First-principles data

Within r²SCAN+rVV10, the band of the skeletal bend at CH bonded to two C and Hf (the lower in wavenumber of 2 such; 4 modes per cell) at the reacting site after the step O-H* + HfCp2Me2 → O-Hf(C5H5)2Me* + CH4 on (101) surface of α-cristobalite SiO2 with 4.9 Q³ silanols/nm² (in-plane cell area of 1.6 nm²) (remark: such values missed their lab check in r2SCAN+rVV10; the product may have lower forms) is found to have a harmonic wavenumber (intensity-weighted mean) of 628 cm-1 and a harmonic wavenumber with D in place of H of 554 cm-1.